Calculated properties

Formula & Space group & System & Theory & Wavenumber of the lowest-lying optical phonon at the Brillouin zone centre (negative if imaginary) [cm-1] \\
\hline
AlGaInSb3 & P3m1 & - & PET-MAD-S 1.6+D3(BJ) (machine-learned potential) & 34.97 \\
AlZnW2 & P4/mmm & - & SevenNet-l3i5 (machine-learned potential) & 80.82 \\
WTi & Pm-3m & uniaxial strain ε = +2.4% along [111] & EAM (force field) & 227.9 \\
ordered GaSe0.5S0.5 & P-6m2 & (0001) in-plane biaxial strain of -1% & PET-OMat-S+D3(BJ) (machine-learned potential) & 20.98 \\
Zn2SSe & P3m1 & +1.5% uniaxial strain along [11-20], other dimensions held & Stillinger-Weber (force field) & 97.72 \\
CdZn2SeTe2 & Cm & - & Stillinger-Weber (force field) & 70.26 \\
CuPt-ordered GaAs0.5Sb0.5 & R3m & in the Al2AsSb lattice & PET-OMat-S (machine-learned potential) & 49.71 \\
Zn2MgS2Se & P3m1 & - & SevenNet-0 (machine-learned potential) & 33.34 \\
SnSSe & C2/m & - & PET-MAD-S 1.6+D3(BJ) (machine-learned potential) & 66.25 \\
ordered In0.4Ga0.6As & C2 & - & PET-MAD-S 1.6+D3(BJ) (machine-learned potential) & 73.19 \\
SnS (tin monosulfide) & P4/nmm & - & r²SCAN+rVV10 & 64.20 \\
HgCdSSe & R3m & under 4 GPa & PET-MAD-S 1.6 (machine-learned potential) & 10.22 \\